Relaxed structures from a DFT study of S on P's site at the P core of the 90° Shockley partial in InP (F-43m)

They can include metastable forms and reference structures, such as a clean host or a free molecule. Learned potentials proposed many of the starting structures, and made any amorphous part.

The defect in the dipole's cell (In288P287S, charge +1), relaxed in r2SCAN:
576
Lattice="20.4103 -20.5032 0.021 22.9027 20.5032 -0.0398 0 0 16.707" pbc="T T T"
P 11.418 -10.666 0.022
P 21.137 -7.262 0.002
P 28.301 -7.266 0.001
In 8.953 -6.364 0.015
In 23.544 -6.399 0
In 30.697 -6.446 0.037
P 37.668 -3.94 0.006
P 8.851 -3.81 0.014
P 23.696 -3.837 -0.004
In 3.963 -2.977 0.005
In 18.93 -2.984 -0.003
P 19.365 -0.451 -0.009
In 1.107 0.428 0.001
In 8.184 0.405 0.033
P 36.875 2.934 -0.012
P 22.072 2.99 -0.011
In 17.376 3.9 -0.006
In 24.486 3.867 -0.013
P 17.442 6.445 0.004
P 24.6 6.422 -0.006
P 31.883 6.363 0.04
In 19.834 7.278 -0.004
In 27.019 7.269 0
In 34.307 7.257 -0.006
P 12.646 9.792 -0.014
P 19.845 9.831 0.004
P 27.055 9.828 -0.006
In 15.039 10.62 0.03
In 22.241 10.691 -0.01
In 29.474 10.688 0.008
P 22.186 13.25 -0.014
P 29.441 13.249 -0.015
In 17.407 14.012 -0.007
In 24.592 14.106 -0.021
P 3.529 -0.441 0.064
In 31.859 3.788 0.117
P 15.009 13.189 0.096
In 14.545 0.593 0.194
In 33.126 -3.034 0.368
P 33.937 -0.595 0.899
In 12.054 0.595 1.462
P 36.006 -0.624 1.745
P 12.754 -3.717 1.927
In 12.674 -6.295 2.029
P 30.055 -0.501 2.006
In 25.385 0.449 1.993
In 40.846 0.452 2.037
P 11.425 3.04 2.011
In 6.753 3.893 2.03
In 13.786 3.94 2.045
In 9.061 7.274 2.029
In 23.219 17.512 2.044
P 22.835 20.057 2.043
P 17.622 -17.506 2.087
In 20.036 -16.646 2.092
P 19.911 -14.093 2.091
P 27.079 -14.062 2.065
In 15.032 -13.262 2.097
In 22.319 -13.241 2.09
P 15.036 -10.685 2.092
P 22.284 -10.684 2.087
P 29.444 -10.684 2.077
In 31.853 -9.914 2.091
In 10.217 -9.759 2.115
In 17.464 -9.822 2.094
In 24.683 -9.823 2.088
P 31.839 -7.371 2.1
P 17.518 -7.256 2.098
P 24.72 -7.266 2.085
P 10.232 -7.175 2.102
In 19.944 -6.403 2.092
In 27.117 -6.425 2.087
P 27.236 -3.865 2.071
P 5.22 -3.815 2.105
P 20.101 -3.842 2.097
In 36.516 -3.131 2.119
In 22.523 -2.966 2.081
In 29.627 -3.039 2.096
In 7.645 -2.914 2.14
In 15.281 -2.927 2.058
P 15.907 -0.44 2.116
P 22.948 -0.426 2.058
In 4.781 0.43 2.13
In 18.279 0.426 2.107
P 4.389 2.976 2.069
P 18.507 2.984 2.082
P 25.708 2.994 2.063
In 35.548 3.726 2.079
In 28.159 3.828 2.074
In 20.898 3.853 2.083
P 35.508 6.319 2.067
P 21.006 6.411 2.086
P 28.244 6.393 2.082
P 13.839 6.477 2.08
In 30.676 7.245 2.133
In 16.243 7.262 2.091
In 23.406 7.28 2.085
P 16.244 9.814 2.113
P 23.438 9.84 2.083
P 30.707 9.823 2.096
In 18.638 10.658 2.093
In 25.849 10.699 2.082
P 18.586 13.214 2.096
P 25.813 13.26 2.072
In 20.975 14.085 2.075
In 28.23 14.129 2.076
P 20.824 16.642 2.052
In 34.212 -6.552 2.234
P 7.234 -0.376 2.251
P 33.035 2.885 2.25
P 34.174 -4.01 2.416
In 32.344 0.429 2.664
P 12.319 -0.418 3.853
In 28.829 0.43 4.041
In 37.095 0.438 4.004
In 11.645 -2.883 4.087
P 26.449 -0.439 4.129
P 39.565 -0.437 4.055
In 1.132 0.434 4.148
P 14.923 2.973 4.118
P 36.85 2.975 4.149
P 7.873 3.103 4.14
In 39.293 3.845 4.129
In 10.264 3.935 4.11
P 10.254 6.479 4.119
P 24.431 16.649 4.138
In 19.641 17.529 4.135
P 21.225 -17.519 4.179
In 23.627 -16.661 4.182
P 16.276 -14.101 4.179
P 23.503 -14.107 4.178
In 25.898 -13.255 4.172
In 18.699 -13.244 4.178
P 11.422 -10.678 4.194
P 18.677 -10.685 4.176
P 25.85 -10.701 4.174
In 28.245 -9.878 4.17
In 13.836 -9.764 4.172
In 21.09 -9.83 4.176
P 21.14 -7.271 4.174
P 28.244 -7.334 4.176
P 13.862 -7.181 4.151
In 30.652 -6.599 4.194
In 16.312 -6.362 4.182
In 23.543 -6.403 4.171
In 9.032 -6.234 4.193
P 30.646 -4.073 4.167
P 37.705 -3.904 4.21
P 16.434 -3.799 4.189
P 23.693 -3.846 4.165
P 9.065 -3.63 4.198
In 3.935 -2.99 4.182
In 18.9 -2.963 4.178
In 26.096 -2.986 4.16
P 3.534 -0.448 4.172
P 19.364 -0.432 4.234
In 14.716 0.4 4.192
In 21.792 0.438 4.178
P 29.359 2.947 4.182
P 22.088 2.989 4.165
In 17.31 3.831 4.161
In 24.503 3.859 4.156
P 17.407 6.393 4.178
P 24.617 6.42 4.165
P 31.881 6.353 4.243
In 19.802 7.248 4.172
In 34.311 7.241 4.163
In 12.651 7.281 4.169
In 27.035 7.283 4.167
P 12.639 9.824 4.176
P 19.828 9.806 4.177
P 27.082 9.851 4.165
In 15.047 10.608 4.212
In 22.224 10.676 4.17
In 29.504 10.736 4.175
P 22.174 13.235 4.163
P 29.51 13.316 4.159
In 17.395 14.042 4.19
In 24.577 14.094 4.156
In 31.848 3.778 4.334
P 15.027 13.152 4.266
In 8.358 0.585 4.38
In 32.925 -3.125 4.504
P 32.257 -0.635 5.132
In 10.843 0.585 5.651
P 30.178 -0.632 5.95
P 36.121 -0.5 6.139
In 40.823 0.437 6.147
In 29.583 -3.124 6.24
In 25.36 0.461 6.247
P 11.43 3.036 6.174
In 20.888 3.84 6.249
In 13.82 3.852 6.222
In 28.128 3.857 6.245
P 13.834 6.411 6.238
In 9.063 7.27 6.22
P 25.802 13.243 6.242
In 20.974 14.093 6.248
In 28.218 14.107 6.24
P 20.833 16.653 6.225
In 23.224 17.524 6.226
P 22.848 20.073 6.192
P 17.599 -17.516 6.261
In 20.02 -16.659 6.266
P 19.901 -14.103 6.269
P 27.079 -14.068 6.273
In 22.31 -13.251 6.267
In 15.074 -13.217 6.268
P 15.054 -10.653 6.256
P 22.275 -10.692 6.267
P 29.446 -10.684 6.26
In 31.848 -9.886 6.288
In 10.219 -9.764 6.281
In 17.481 -9.811 6.263
In 24.673 -9.832 6.259
P 17.531 -7.252 6.256
P 24.704 -7.277 6.263
P 31.844 -7.343 6.3
P 10.232 -7.179 6.278
In 27.103 -6.453 6.266
In 19.954 -6.402 6.261
In 12.673 -6.297 6.263
P 27.194 -3.898 6.262
P 5.197 -3.844 6.262
P 20.111 -3.847 6.254
P 12.742 -3.714 6.269
In 22.533 -2.976 6.257
In 36.508 -3.044 6.28
In 7.611 -2.921 6.263
In 15.249 -2.911 6.3
P 6.988 -0.434 6.314
P 22.958 -0.438 6.262
In 4.621 0.423 6.296
In 18.12 0.433 6.307
P 4.378 2.981 6.256
P 18.483 2.979 6.254
P 25.692 3.004 6.254
In 6.754 3.883 6.256
In 35.639 3.852 6.279
P 21 6.402 6.257
P 28.235 6.415 6.262
P 35.558 6.409 6.254
In 16.228 7.241 6.269
In 23.403 7.268 6.251
In 30.664 7.269 6.308
P 16.241 9.794 6.296
P 23.434 9.828 6.255
P 30.703 9.841 6.27
In 18.635 10.644 6.265
In 25.846 10.684 6.252
P 18.593 13.198 6.266
In 34.232 -6.535 6.368
P 15.66 -0.374 6.416
P 33.219 2.944 6.434
P 34.195 -3.99 6.495
In 33.846 0.474 6.822
P 10.572 -0.436 8.028
In 29.127 0.439 8.194
In 37.365 0.413 8.165
In 25.891 -13.205 8.345
P 25.869 -10.654 8.349
In 28.272 -9.826 8.345
P 13.896 -7.228 8.327
In 16.336 -6.393 8.349
P 16.487 -3.84 8.344
In 18.931 -2.984 8.349
In 26.105 -2.959 8.344
In 11.27 -2.903 8.259
P 19.366 -0.45 8.344
P 39.745 -0.452 8.278
P 26.647 -0.432 8.262
In 21.768 0.442 8.329
P 36.878 2.94 8.346
P 7.93 2.98 8.322
P 22.073 2.99 8.342
P 29.392 2.977 8.312
P 15.001 3.107 8.335
In 10.291 3.889 8.274
In 17.376 3.9 8.348
In 24.487 3.867 8.339
In 39.295 3.858 8.324
P 10.252 6.438 8.3
P 24.6 6.421 8.346
In 12.653 7.24 8.324
In 19.833 7.28 8.348
In 34.308 7.257 8.346
P 12.647 9.785 8.337
P 27.054 9.828 8.347
In 22.239 10.693 8.344
P 29.44 13.249 8.338
P 22.183 13.251 8.337
In 17.394 14.022 8.349
In 24.59 14.106 8.332
P 24.449 16.662 8.316
In 19.644 17.497 8.321
P 21.215 -17.522 8.356
In 23.614 -16.659 8.36
P 16.28 -14.089 8.361
P 23.508 -14.1 8.356
In 18.702 -13.235 8.36
P 11.418 -10.666 8.376
P 18.675 -10.675 8.357
In 13.845 -9.796 8.352
In 21.09 -9.822 8.355
P 21.137 -7.261 8.355
P 28.3 -7.268 8.354
In 8.952 -6.365 8.368
In 23.545 -6.399 8.353
In 30.695 -6.436 8.37
P 30.784 -3.868 8.367
P 37.697 -3.932 8.351
P 8.85 -3.811 8.367
P 23.7 -3.837 8.35
In 3.962 -2.978 8.36
P 3.529 -0.441 8.419
In 1.107 0.428 8.355
In 8.182 0.404 8.387
P 17.441 6.445 8.357
P 31.885 6.362 8.394
In 27.02 7.268 8.352
P 19.843 9.833 8.356
In 15.039 10.619 8.384
In 29.474 10.687 8.36
P 15.008 13.172 8.439
In 14.544 0.593 8.548
In 31.864 3.786 8.467
In 33.181 -3.083 8.648
P 33.935 -0.617 9.254
In 12.054 0.594 9.815
P 36.006 -0.622 10.093
P 12.754 -3.717 10.28
In 25.388 0.448 10.345
P 17.622 -17.506 10.442
In 20.036 -16.646 10.447
P 19.911 -14.094 10.445
P 27.079 -14.062 10.419
In 22.319 -13.241 10.443
P 15.036 -10.685 10.446
P 22.284 -10.684 10.441
P 29.445 -10.684 10.429
In 31.854 -9.914 10.437
In 17.464 -9.822 10.447
In 24.682 -9.823 10.441
P 31.841 -7.37 10.438
P 24.719 -7.266 10.44
In 19.944 -6.403 10.445
In 27.115 -6.424 10.436
In 12.674 -6.294 10.382
P 27.232 -3.864 10.434
P 20.101 -3.842 10.449
In 36.529 -3.126 10.446
In 22.523 -2.966 10.432
In 29.624 -3.039 10.449
In 15.281 -2.927 10.411
P 30.055 -0.498 10.364
P 22.95 -0.426 10.411
In 40.847 0.451 10.391
P 4.389 2.976 10.423
P 11.424 3.039 10.365
P 18.507 2.984 10.435
P 25.709 2.994 10.415
In 35.548 3.725 10.434
In 28.159 3.829 10.425
In 6.753 3.893 10.383
In 13.786 3.939 10.4
In 20.899 3.853 10.435
P 35.508 6.319 10.422
P 21.006 6.411 10.438
P 28.244 6.394 10.435
P 13.84 6.476 10.434
In 9.061 7.274 10.381
In 16.244 7.259 10.446
In 23.406 7.28 10.437
P 23.438 9.84 10.435
P 30.707 9.824 10.449
In 18.639 10.656 10.446
In 25.849 10.699 10.434
P 18.589 13.212 10.445
P 25.813 13.26 10.424
In 20.977 14.085 10.429
In 28.23 14.129 10.429
P 20.828 16.641 10.416
In 23.221 17.512 10.405
P 22.836 20.057 10.399
In 15.032 -13.262 10.45
In 10.216 -9.759 10.468
P 17.518 -7.256 10.452
P 10.232 -7.174 10.455
P 5.22 -3.815 10.459
In 7.645 -2.914 10.493
P 15.907 -0.44 10.469
In 4.781 0.43 10.483
In 18.279 0.426 10.46
In 30.676 7.245 10.485
P 16.246 9.809 10.467
In 34.215 -6.554 10.565
P 7.234 -0.376 10.605
P 33.034 2.887 10.607
P 34.187 -4.009 10.772
In 32.353 0.425 10.992
P 12.319 -0.418 12.207
In 37.087 0.428 12.339
In 11.645 -2.883 12.44
P 39.559 -0.439 12.409
In 28.83 0.434 12.392
P 21.226 -17.519 12.533
In 23.628 -16.661 12.536
P 16.275 -14.104 12.532
P 23.504 -14.107 12.532
In 25.899 -13.254 12.525
In 18.698 -13.246 12.531
P 11.422 -10.677 12.548
P 18.676 -10.686 12.53
P 25.851 -10.7 12.527
In 28.246 -9.879 12.52
In 13.835 -9.763 12.525
In 21.09 -9.831 12.529
P 21.14 -7.272 12.528
P 28.243 -7.333 12.528
P 13.862 -7.181 12.504
In 30.652 -6.609 12.524
In 16.312 -6.363 12.536
In 23.542 -6.403 12.525
In 9.032 -6.234 12.546
P 30.645 -4.082 12.531
P 16.433 -3.8 12.542
P 23.687 -3.846 12.52
In 3.937 -2.989 12.538
In 18.899 -2.963 12.531
In 26.086 -2.982 12.514
P 3.535 -0.447 12.528
P 26.45 -0.437 12.485
In 1.134 0.435 12.503
In 14.716 0.399 12.546
In 21.792 0.438 12.529
P 14.923 2.973 12.472
P 22.088 2.989 12.518
P 29.354 2.95 12.537
P 36.848 2.967 12.505
P 7.874 3.105 12.494
In 17.311 3.829 12.516
In 39.291 3.842 12.483
In 10.265 3.937 12.463
In 24.503 3.859 12.507
P 17.408 6.391 12.533
P 24.617 6.421 12.518
P 10.255 6.482 12.472
In 19.804 7.245 12.525
In 34.31 7.242 12.516
In 12.652 7.283 12.522
In 27.035 7.284 12.519
P 12.64 9.829 12.527
P 19.831 9.803 12.529
P 27.082 9.852 12.518
In 22.227 10.675 12.524
In 29.504 10.736 12.528
P 22.177 13.233 12.516
P 29.51 13.316 12.512
In 17.413 14.033 12.543
In 24.581 14.094 12.51
P 24.433 16.648 12.496
In 19.633 17.527 12.492
P 37.685 -3.913 12.56
P 9.065 -3.629 12.551
P 19.364 -0.432 12.587
P 31.88 6.356 12.597
In 15.051 10.601 12.564
P 15.037 13.157 12.603
In 8.358 0.587 12.733
In 31.841 3.782 12.682
In 32.907 -3.082 12.776
P 32.263 -0.636 13.494
In 10.844 0.587 14.004
P 30.18 -0.631 14.305
P 36.098 -0.506 14.484
In 40.821 0.437 14.498
P 11.43 3.038 14.527
P 22.845 20.073 14.545
P 17.6 -17.517 14.614
In 20.021 -16.659 14.619
P 19.9 -14.103 14.623
P 27.082 -14.064 14.627
In 22.31 -13.251 14.621
In 15.074 -13.218 14.621
P 15.053 -10.653 14.609
P 22.275 -10.692 14.62
P 29.449 -10.676 14.613
In 31.852 -9.886 14.641
In 10.219 -9.763 14.635
In 17.48 -9.812 14.616
In 24.673 -9.831 14.613
P 17.53 -7.253 14.609
P 24.705 -7.276 14.617
P 10.232 -7.178 14.631
In 27.104 -6.452 14.618
In 19.953 -6.402 14.614
In 12.673 -6.297 14.617
P 27.186 -3.897 14.616
P 5.2 -3.844 14.616
P 20.107 -3.847 14.608
P 12.742 -3.714 14.622
In 29.567 -3.114 14.584
In 22.527 -2.974 14.611
In 36.556 -3.017 14.638
In 7.613 -2.92 14.617
P 22.956 -0.437 14.616
In 4.623 0.425 14.65
In 25.357 0.465 14.599
P 4.381 2.983 14.61
P 18.484 2.978 14.608
P 25.689 3.007 14.607
In 20.889 3.839 14.602
In 6.756 3.887 14.61
In 13.82 3.854 14.575
In 28.125 3.86 14.599
In 35.639 3.854 14.631
P 13.834 6.414 14.591
P 21.001 6.401 14.611
P 28.233 6.417 14.616
P 35.557 6.409 14.607
In 16.229 7.24 14.624
In 9.066 7.274 14.573
In 23.404 7.267 14.605
P 23.436 9.827 14.609
P 30.702 9.842 14.624
In 18.64 10.636 14.619
In 25.847 10.683 14.606
P 18.602 13.192 14.62
P 25.804 13.243 14.597
In 20.983 14.091 14.602
In 28.219 14.107 14.594
P 20.827 16.65 14.58
In 23.221 17.524 14.58
P 31.833 -7.326 14.651
In 34.238 -6.632 14.714
In 15.249 -2.911 14.653
P 6.99 -0.433 14.667
In 18.12 0.432 14.661
In 30.662 7.271 14.661
P 16.242 9.796 14.651
S 34.175 -3.989 14.843
P 15.661 -0.375 14.77
P 33.215 2.953 14.785
In 33.837 0.493 15.182
P 10.573 -0.435 16.381
In 37.359 0.406 16.521
In 11.271 -2.903 16.613
P 39.739 -0.454 16.629
P 26.641 -0.431 16.614
In 29.119 0.44 16.554
In 10.292 3.891 16.627
P 21.216 -17.521 16.709
In 23.615 -16.658 16.714
P 16.278 -14.091 16.714
P 23.509 -14.099 16.709
In 18.701 -13.236 16.713
In 25.893 -13.204 16.699
P 18.674 -10.676 16.71
P 25.871 -10.653 16.702
In 13.844 -9.796 16.705
In 21.089 -9.823 16.709
In 28.273 -9.825 16.701
P 13.895 -7.228 16.681
In 16.335 -6.393 16.703
P 30.785 -3.873 16.697
P 16.486 -3.84 16.698
In 26.097 -2.957 16.698
In 21.767 0.442 16.683
P 7.931 2.982 16.675
P 29.389 2.977 16.665
P 15.001 3.107 16.687
In 39.294 3.856 16.676
P 10.253 6.442 16.654
In 12.654 7.244 16.678
P 24.451 16.661 16.667
In 19.63 17.495 16.67
